First-principles data

DFT-r2SCAN gives a dilute Si solute in MoRu3 (space group P63/mmc) a Si solution enthalpy of -1.12 eV, a Si solution enthalpy at saturation of 0.25 eV and a ΔV_rel(Si) of -0.9 Å3.
DFT-r2SCAN gives Si at infinite dilution in cementite-type Co3C a Si solution enthalpy of -0.24 eV, a Si solution enthalpy at saturation of 0.72 eV and a ΔV_rel(Si) of 8.4 Å3.
DFT-r2SCAN gives Si at infinite dilution in gallium titanium nitride Ga2Ti5N3 (space group R-3m, rhombohedral) a Si solution enthalpy of -0.71 eV, a Si solution enthalpy at saturation of 0.30 eV and a ΔV_rel(Si) of -3.2 Å3.